| formula | symmetry | system | method | remark | result |
|---|---|---|---|---|---|
| tetragonal Fe7Ir | I4/mmm | - | r²SCAN | - | Vzz at the Ir nucleus -0.29 ×10²¹ V/m²; η of the EFG at Ir 0.00; absolute value of eQV_zz/h at the iridium nucleus 5.63 MHz; highest-frequency Ir NQR line 2.81 MHz |
| tetragonal Ag2CaO4 | I41/a | hole transport | HSE06 with spin–orbit coupling | - | S (300 K, doping 1e+18 cm⁻³) 777 μV K⁻¹; S (300 K, doping 1e+19 cm⁻³) 578 μV K⁻¹; S (300 K, doping 1e+20 cm⁻³) 380 μV K⁻¹; S (300 K, doping 1e+21 cm⁻³) 182 μV K⁻¹ |
| cubic F6ScZr | Fm-3m | - | HSE06 | - | max. abs. magnetic moment per Zr atom (within atomic spheres) 0.50 μ_B |
| orthorhombic BeCdTe2 | Pmn21 | - | HSE06 with spin–orbit coupling | - | number density of carriers of each sign without doping at 900 K 8.2e+13 cm⁻³ |
| hexagonal Al3IrMg3Si2 | P-62m | 193Ir Mössbauer spectroscopy | r²SCAN | - | quadrupole splitting ΔEQ of Ir 1.20 mm/s; Vzz at the Ir nucleus 7.76 ×10²¹ V/m²; η of the EFG at Ir 0.00 |
| orthorhombic AlAu2Ca | Pnma | - | r²SCAN | - | Vzz at the Au nucleus -25.2 ×10²¹ V/m²; η of the EFG at Au 0.82 |
| orthorhombic CrGe3V12 | Pmmm | - | r²SCAN with spin–orbit coupling | - | magnetic anisotropy constant K 0.0092 MJ/m³; magnetic anisotropy energy (MAE) 0.012 meV per magnetic atom |
| C14 Al2Hf | P63/mmc | - | HSE06 with spin–orbit coupling | - | Seebeck coefficient at zero doping and T = 600 K -2 μV K⁻¹; Seebeck coefficient at zero doping and T = 900 K -2 μV K⁻¹ |
| beta-O7Si2Y2 | C2/m | interstitial oxygen | HSE06 | - | (0/+2) level relative to the valence band maximum 1.51 eV; (0/+2) level's depth below the conduction band minimum 5.09 eV; (-2/0) level relative to the valence band maximum 2.75 eV; (-2/0) level's depth below the conduction band minimum 3.84 eV |
| trigonal Ba3Cu2Mg2P4 | P-3m1 | - | r²SCAN with spin–orbit coupling | The undoped crystal's own electrons and holes change the coefficient by 10 μV/K or more up to 10¹⁸ per cm³ at 300 K, up to 10¹⁹ at 600 K and up to 10²⁰ at 900 K, and the second set's often at heavier doping and lower temperature too. Those values hang on the gap, and on giving electrons and holes the same relaxation time. r2SCAN usually makes a gap too narrow. HSE06 gives these bands a gap of 0.72 eV | Seebeck coefficient Sc of the undoped material at 900 K -308 μV K⁻¹ |
| zinc-blende GeSi | - | tungsten at the germanium position | HSE06 | - | (-1/0) level relative to the valence band maximum 0.78 eV; (-1/0) level's depth below the conduction band minimum 0.32 eV |
| triclinic C12H14O16Zn3 | P-1 | n-type carriers | HSE06 with spin–orbit coupling | The electrons are so heavy that they may hop rather than move in bands, which the calculation assumes | maximum S²σ/τ at room temperature 9.6 ×10¹⁰ W/(m K² s); maximum S²σ/τ at 600 K 10 ×10¹⁰ W/(m K² s); maximum S²σ/τ at 900 K 10 ×10¹⁰ W/(m K² s) |